First-principles data

formula; symmetry; functional; result
Sr₂Pb₄(OH)₂S₅; R3̄m; r2SCAN+rVV10; "crystal density 6.08 g/cc; energy above the convex hull of competing phases 33 meV atom⁻¹; cohesive energy of the solid 4.12 eV/atom"
Ca2NdCd2; P4/mbm; r²SCAN; "crystal density 4.79 g/cc; energy above the convex hull of competing phases 93 meV atom⁻¹; DOS at E_F 1.08 per eV per atom"